First-principles data

Compound, Space group, Method, Remark, Heat of formation [eV per atom]
HgBe3S2Te2, P3m1, LDA, doubtful: it relaxed to a cell whose proportions differ from the given one's by over 8%, -0.48
TlGa4AlSb6, P3m1, HSE06, doubtful: it includes the strain energy of another functional's geometry, -0.18